With transition-state theory on r2SCAN+rVV10, we obtain for bis(2,4-dimethylpentadienyl)ruthenium adsorbed on amorphous SiO2 with 4.1 OH per nm² (1.45 nm² cell, gas at 10 Pa) (remark: not checked against measurements; one patch of a glass that a learned potential made; the slab has a lower form) a log10(equilibrium coverage) of the molecularly adsorbed species at 250 °C, as a fraction of sites and with reactions neglected of -2.8.
Calculations on dicarbonyl(methylcyclopentadienyl)(nitrosyl)molybdenum adsorbed on bare Mo(110) (1.12 nm² cell, gas at 10 Pa) with transition-state theory on rev-vdW-DF2//r2SCAN+rVV10 (remark: this method missed its lab check on desorption; the adsorbed molecule has a nearly broken bond) yield a log10(equilibrium coverage) of the molecularly adsorbed species at 250 °C, as a fraction of sites and with reactions neglected of 0.0.